Computed values

TiVPtSe<sub>6</sub> in Cm
functional: HSE06+D3(BJ)
remark: doubtful: the run may have ended in a false, metastable or unconverged electronic or spin state
computed band gap: 0.00 eV

Th<sub>2</sub>Tl<sub>2</sub>Au<sub>2</sub>SeS<sub>5</sub> in Amm2
functional: DFT (PBEsol)
energy at which optical absorption first reaches 10 per micrometre: 2.159 eV
reflectivity R(λ = 589 nm): 36.12 %
optical constant n at 589 nm: 3.974
k (589 nm): 0.378
optical constant n at 193 nm: 1.911
k (193 nm): 1.794

Cd<sub>3</sub>Hg<sub>2</sub>Zn<sub>3</sub>S<sub>8</sub> in P3m1, neutral antisite cadmium on the zinc sublattice (CdZn) (site 3 of 3), cell size N<sub>atoms</sub> = 48
functional: HSE06 hybrid DFT
average outward displacement of the defect's nearest neighbors: 0.149 Å
maximum host-atom displacement Δr<sub>max</sub>: 0.155 Å

FePd2Ni6 in C2/m, (010) surface, 3.6 Å film
functional: DFT (PBEsol)
net spin moment: 0.90 μ_B/atom

Zr<sub>4</sub>ZnGa(101) slab in P4/mcc, 6.1 Å slab
functional: r2SCAN+SOC
remark: doubtful: it includes the strain energy of another functional's geometry
surface energy γ: 1.75 J m⁻²

Np<sub>2</sub>Rh<sub>2</sub>In(100) slab in P4/mbm, 3.7 Å slab
functional: DFT-LDA
electron work function: 3.36 eV

CrMnCoSi(110) slab in F-43m, 5.9 Å slab
functional: r2SCAN meta-GGA
DOS near E<sub>F</sub> (about ±0.2 eV): 0.410 states/eV per atom
spin polarization P close to the Fermi level: 29.65 %
largest single-site spin moment (m<sub>max</sub>): 4.139 μB

ZrTa8Nb2 in C2/m, (001) surface, 7.1 Å film
functional: MVS
electron work function: 3.81 eV

FeCo<sub>4</sub>Ni<sub>8</sub>(110) slab in C2/m, 9.5 Å slab
functional: BEEF-vdW
net spin moment: 1.14 μ_B/atom

AlSiTe in R-3m, isolated sheet, 2L
functional: r2SCAN+rVV10
cleaving energy: 0.25 J m⁻²

La3Zn8In3 in C2/m, neutral La-on-In antisite (8-fold site), 28-atom cell
functional: HSE06 hybrid DFT
DOS near E<sub>F</sub> (about ±0.4 eV): 0.434 states/eV per atom

ZrTi<sub>3</sub>N<sub>2</sub> in Amm2, neutral nitrogen-site vacancy (VN) (next to 5 Ti and 1 Zr), cell size N<sub>atoms</sub> = 24
functional: AM05
DOS near E<sub>F</sub> (about ±0.4 eV): 0.661 states/eV per atom

PbSn<sub>2</sub>S<sub>2</sub>Se(100) slab in Cmc2<sub>1</sub>, 11.3 Å slab
functional: PET-MAD-S 1.6 (machine-learned potential)
surface energy γ: 0.10 J m⁻²

SrNiF<sub>6</sub>(11-20) slab in R-3m, 3.6 Å slab
functional: HISS
computed band gap: 5.24 eV

ScHfZr6 in Amm2, Nb substituting for Hf, 1 in 4
functional: HISS
DOS near E<sub>F</sub> (about ±0.4 eV): 0.550 states/eV per atom

VTa<sub>2</sub>NbC<sub>4</sub> in R3m, neutral vanadium-site vacancy (v<sub>V</sub>), 32-atom supercell, referenced to the pure elements
functional: r2SCAN+SOC
remark: doubtful: it includes the strain energy of another functional's geometry
formation energy: 4.53 eV

La<sub>2</sub>CuGa<sub>4</sub>Al<sub>3</sub> in C222, nickel substitutional on aluminum (NiAl) (5-fold site), sublattice concentration 1/9
functional: r2SCAN meta-GGA
lattice parameter a: 6.120 Å
b: 6.092 Å
c: 10.52 Å
mean distance between the dopant and its 5 nearest neighbours: 2.376 Å
ΔV/V (per-atom volumes): -1.465 %

Rh<sub>3</sub>BSn in I4/mcm
functional: r2SCAN+SOC
DOS near E<sub>F</sub> (about ±0.4 eV): 0.456 states/eV per atom

NiAs-type SnCu in P63/mmc
functional: DFT-LDA
DOS near E<sub>F</sub> (about ±0.4 eV): 0.319 states/eV per atom

Mg4CuZn, (100) film, about 13 Å thick, with Cd for the outermost Mg
functional: r2SCAN meta-GGA
electron work function: 4.03 eV

Ta<sub>5</sub>W<sub>4</sub>Pt(110) slab in P4/mmm, 4.6 Å slab
functional: HSE06 hybrid DFT
DOS near E<sub>F</sub> (about ±0.2 eV): 0.863 states/eV per atom

SrZnIn<sub>2</sub>Sn in I4mm
functional: HSE06 hybrid DFT
computed band gap: 0.00 eV

In<sub>2</sub>Al<sub>4</sub>As<sub>3</sub>Sb<sub>3</sub> in P3m1
functional: r2SCAN0
computed widest band gap in the vicinity of the Fermi level: 1.286 eV
computed energy gap between occupied and unoccupied states: 1.286 eV

W<sub>2</sub>O<sub>3</sub>I<sub>4</sub> in C2/m, isolated sheet, 2L
functional: r2SCAN meta-GGA
electron work function: 4.83 eV

Mn3Rh, (111) film, about 8 Å thick
functional: HSE06 hybrid DFT
computed band gap: 0.00 eV

chalcopyrite GaAlAs<sub>2</sub>(110) slab in I-42d, 18.0 Å slab
functional: HSE06 hybrid DFT
valence band maximum below the vacuum level: 5.57 eV

silver vanadium trioxide (AgVO<sub>3</sub>) in P1, gold substitutional on silver (Au<sub>Ag</sub>) (site 2 of 4), sublattice concentration 1/8
functional: DFT (PBEsol)
remark: doubtful: it relaxed to a cell whose proportions differ from the given one's by over 8%
computed widest band gap in the vicinity of the Fermi level: 1.183 eV
computed energy gap between occupied and unoccupied states: 1.183 eV

copper antimony disulphide (CuSbS<sub>2</sub>) in P-1
functional: HSE06 hybrid DFT
computed widest band gap in the vicinity of the Fermi level: 1.866 eV
computed energy gap between occupied and unoccupied states: 1.866 eV
measured: CuSbS2 (Pnma): band gap = 1.5 eV (direct, p-type)

Ba<sub>4</sub>SrCaO<sub>6</sub> in C2/m
functional: HSE06 hybrid DFT
crystal density: 5.566 g/cm^3
average distance from each atom to its closest neighbor: 2.584 Å
lattice parameter a: 6.548 Å
b: 11.45 Å
c: 6.542 Å
lattice angle β of the conventional cell: 109.9 deg

SrW<sub>2</sub>S<sub>6</sub> in C2/m
functional: mBEEF
computed band gap: 0.73 eV

Cl8F4KRb3 in I4/mmm, No. 139
functional: HSE06 hybrid DFT
crystal density: 2.499 g/cm^3
average distance from each atom to its closest neighbor: 2.328 Å
lattice parameter a: 7.875 Å
c: 14.04 Å
mean Rb–neighbor distance (4 nearest neighbors): 2.810 Å
mean K–neighbor distance (4 nearest neighbors): 2.709 Å

La<sub>12</sub>Y<sub>3</sub>Sc in P4/mmm, neutral antisite yttrium on the lanthanum sublattice (YLa) (site 3 of 5), 32-atom supercell, referenced to the pure elements
functional: r2SCAN meta-GGA
formation energy: 0.05 eV